Formula  Space group  System  Functional  Remark  Result
nickel digermanide  Fm-3m  -  OFR2  -  ΔE_f -0.16 eV atom⁻¹
Sc2SnGeO7  Cm  -  MACE-MPA-0 (machine-learned potential)  doubtful: the cell and its end members may not have kept one structure  enthalpy of mixing ΔH_mix from the C2/m end members Sc2Ge2O7 and Sc2Sn2O7 -0.919 meV per atom
Al3In2As3P2  R3m  pressure: 3 GPa  r2SCAN meta-GGA  -  static ε_r 10.8
RuTeF  P3m1  -  rVV10  -  density of states within about 0.2 eV of the Fermi energy 0.775 states/eV per atom; Fermi-surface average of v_F 1.705 10⁵ m/s; electron spin polarization in an energy window around E_F -98.73 %; G_Hill 13.59 GPa; VRH Young's modulus 37.57 GPa; C11 81.98 GPa
PbZr3Ca4O12  Im-3m  -  r²SCAN+rVV10  -  ΔE_f -3.02 eV atom⁻¹
BeCdGeTe4  I-4  -  DFT (PBEsol)  -  average volume per atom 29.3 Å3/atom
GeBiF5  C2/c  -  TASK  -  calculated smallest valence-to-conduction band gap at the same k-point 4.476 eV
ZnBeTe2  R3m  biaxial ε_∥ = +1.5%, (0001) plane  HSE06 hybrid DFT  -  calculated bandgap 2.77 eV
BiInO4  Cmmm  +1.5% biaxial strain parallel to (001), zero out-of-plane strain  DFT-LDA  -  strain energy 5.278 meV per atom; mean in-plane normal stress in the tension-positive convention 4.598 GPa
WNb2Ta3  Cmmm  -  HSE06 hybrid DFT  -  lowest Γ-point phonon frequency excluding acoustic modes (imaginary reported as negative) 102.8 cm^-1
Cd2Mg3O5  R-3m  -  MS0  -  average volume per atom 10.9 Å3/atom
RuW2Mo3  P4/mmm  -  SOGGA11  -  ΔE_f 0.11 eV atom⁻¹
Zn2Ge2P3Sb  C2  -  r2SCAN meta-GGA  -  average distance from the Zn site to its 4 nearest neighbors 2.431 Å
AlGaIn2P4  Amm2  -  r²SCAN+D4  doubtful: it includes the strain energy of another functional's geometry  ΔE_f -0.48 eV atom⁻¹
MgSn2ZnSe4  P-42m  -  DFT (PBEsol)  -  calculated bandgap 0.00 eV
Te2Se  R3m  -3% biaxial strain in the (0001) plane  r²SCAN+D3(BJ)  -  average volume per atom 29.7 Å3/atom